Computed values

DD-r2SCAN run on monoclinic HfO2 in P2_1/c, lead-for-hafnium substitution, net magnetization 1 μB (q = +1), 0 μB (q = 0) (remark: the host also self-traps holes; from an extrapolated curve; such barriers missed their lab check, and real ones can be far lower) finished: classical hole trapping barrier from configuration-coordinate potential energy curves, defect charge 0 before capture = 0.05 eV, hole capture barrier from Marcus theory (initial charge state 0) = 0.06 eV